Relaxed structures from a DFT study of these cases:
- Sc in place of one Pt atom in the top plane of the Pt(111) surface
- Sc in place of one Pt atom 2.3 Å below the Pt(111) surface
- Sc in place of one Pt atom 4.6 Å below the Pt(111) surface

They can include metastable forms, forms that only their symmetry keeps from distorting, and reference structures, such as a clean host or a free molecule. Many lattices were held, and may come from another functional. Learned potentials proposed many of the starting structures, and made any amorphous part.

A slab (41 Pt and 1 Sc atoms), relaxed in rev-vdW-DF2 with the first 14 atoms held:
42
Lattice="7.3901 0 0 -3.695 6.4 0 0 0 24.9" pbc="T T F"
Pt 4.223 0.61 5.5
Pt -0.528 1.524 5.5
Pt 2.111 2.438 5.5
Pt 4.751 3.352 5.5
Pt 0 4.267 5.5
Pt 2.639 5.181 5.5
Pt -2.112 6.095 5.5
Pt 5.807 0.305 7.781
Pt 1.056 1.219 7.781
Pt 3.695 2.133 7.781
Pt -1.056 3.048 7.781
Pt 1.584 3.962 7.781
Pt 4.223 4.876 7.781
Pt -0.528 5.79 7.781
Pt 7.381 0 10.044
Pt 2.643 0.905 10.044
Pt 0.533 2.749 10.044
Pt 5.275 1.828 10.061
Pt 3.171 3.659 10.06
Pt -1.583 4.566 10.06
Pt 1.056 5.484 10.068
Pt -0.53 1.522 12.309
Pt 2.112 2.436 12.309
Pt 4.75 3.35 12.338
Pt -2.112 6.091 12.309
Pt 4.222 0.599 12.351
Pt 0.007 4.268 12.351
Pt 2.632 5.183 12.351
Pt 1.054 1.215 14.573
Pt 3.69 2.13 14.598
Pt -1.055 3.041 14.598
Pt 4.224 4.876 14.598
Pt 5.798 0.285 14.667
Pt 1.572 3.972 14.667
Pt -0.512 5.788 14.667
Pt 2.664 0.96 16.894
Pt 5.297 1.816 16.898
Pt 0.47 2.735 16.893
Pt 3.148 3.639 16.898
Pt -1.588 4.589 16.899
Pt -3.666 6.349 16.894
Sc 1.054 5.481 17.031

A slab (41 Pt and 1 Sc atoms), relaxed in rev-vdW-DF2 with the first 14 atoms held:
42
Lattice="7.3901 0 0 -3.695 6.4 0 0 0 24.9" pbc="T T F"
Pt 4.223 0.61 5.5
Pt -0.528 1.524 5.5
Pt 2.111 2.438 5.5
Pt 4.751 3.352 5.5
Pt 0 4.267 5.5
Pt 2.639 5.181 5.5
Pt -2.112 6.095 5.5
Pt 5.807 0.305 7.781
Pt 1.056 1.219 7.781
Pt 3.695 2.133 7.781
Pt -1.056 3.048 7.781
Pt 1.584 3.962 7.781
Pt 4.223 4.876 7.781
Pt -0.528 5.79 7.781
Pt 2.646 0.921 10.044
Pt 5.281 1.819 10.044
Pt 1.047 5.489 10.044
Pt 0.528 2.743 10.056
Pt 3.168 3.663 10.072
Pt -1.588 4.57 10.072
Pt -3.691 6.398 10.072
Pt 4.223 0.611 12.336
Pt -0.532 1.536 12.325
Pt 2.105 2.43 12.325
Pt 0.013 4.267 12.324
Pt 4.734 3.367 12.358
Pt 2.66 5.192 12.357
Pt -2.113 6.074 12.357
Pt 5.85 0.341 14.603
Pt 1.09 1.189 14.59
Pt 3.645 2.154 14.603
Pt -1.098 3.037 14.589
Pt 1.595 4.007 14.59
Pt -0.518 5.738 14.602
Sc 4.224 4.877 14.727
Pt 0.53 2.745 16.843
Pt 0.01 0.001 16.948
Pt 2.636 0.892 16.89
Pt 5.263 1.848 16.89
Pt 3.167 3.666 16.948
Pt -1.585 4.567 16.947
Pt 1.082 5.494 16.89

A slab (41 Pt and 1 Sc atoms), relaxed in rev-vdW-DF2 with the first 14 atoms held:
42
Lattice="7.3901 0 0 -3.695 6.4 0 0 0 24.9" pbc="T T F"
Pt 4.223 0.61 5.5
Pt -0.528 1.524 5.5
Pt 2.111 2.438 5.5
Pt 4.751 3.352 5.5
Pt 0 4.267 5.5
Pt 2.639 5.181 5.5
Pt -2.112 6.095 5.5
Pt 5.807 0.305 7.781
Pt 1.056 1.219 7.781
Pt 3.695 2.133 7.781
Pt -1.056 3.048 7.781
Pt 1.584 3.962 7.781
Pt 4.223 4.876 7.781
Pt -0.528 5.79 7.781
Pt 0.001 0.005 10.061
Pt 2.636 0.912 10.062
Pt 5.268 1.839 10.074
Pt 0.532 2.741 10.061
Pt 3.183 3.662 10.074
Pt -1.586 4.556 10.074
Pt 1.057 5.485 10.077
Pt 4.195 0.631 12.338
Pt -0.558 1.507 12.332
Pt 2.115 2.474 12.332
Pt -0.001 4.229 12.337
Pt 2.675 5.197 12.337
Pt -2.079 6.076 12.333
Sc 4.753 3.352 12.362
Pt 5.812 0.299 14.611
Pt 1.059 1.219 14.606
Pt 3.691 2.135 14.596
Pt -1.05 3.041 14.595
Pt 1.581 3.963 14.61
Pt 4.231 4.882 14.596
Pt -0.522 5.795 14.61
Pt -0.008 0.027 16.947
Pt 2.623 0.892 16.945
Pt 5.278 1.834 16.895
Pt 0.559 2.738 16.946
Pt 3.176 3.656 16.896
Pt -1.584 4.566 16.895
Pt 1.059 5.485 16.912
